Simulation summary

Crystal & Symmetry & System & Method & Remark & Result \\
\hline
monoclinic HfO2 & P21/c & Co on Hf's site, charge 0, spin 5/2, about C1 symmetry, nucleus: O with 1 Co at 2.06 Å and 3 Hf at 2.12 to 2.22 Å, 2.06 Å from the atom with the most spin & PBEsol on HSE06 geometries & a lower, rearranged state exists & a_iso(¹⁷O) -9.94 MHz; ¹⁷O anisotropic HFCC A_aniso (A∥ = A_iso + 2A_aniso) -2.94 MHz; quadrupolar coupling constant χ of oxygen-17 -1.92 MHz; net spin within the atom's Voronoi cell 0.120 electrons \\
alpha-quartz SiO2 & P3221 & N on O's site next to interstitial F, charge -1, spin 1/2, about C1 symmetry, nucleus: O with 2 Si at 1.59 to 1.72 Å, 2.5 Å from the atom with the most spin & HSE06 & - & a_iso(¹⁷O) -11.0 MHz; ¹⁷O anisotropic HFCC A_aniso (A∥ = A_iso + 2A_aniso) -3.83 MHz; quadrupolar coupling constant χ of oxygen-17 -5.07 MHz; asymmetry parameter η 0.24; net spin within the atom's Voronoi cell 0.020 electrons; spin-up minus spin-down s occupation in the atom's PAW sphere 0.001 electrons \\